DFT results

According to HSE06 (relaxed in HSE06), a-InGaZnO4:H_i (structure 3, 168 atoms per cell, E_F = E_C, μ = ½E(H2)) (remark: a learned potential made the glass; the activation energy is too high, to judge by measurements) has a sum of the lowest formation energy and the long-range migration barrier, charge +1 of 0.34 eV.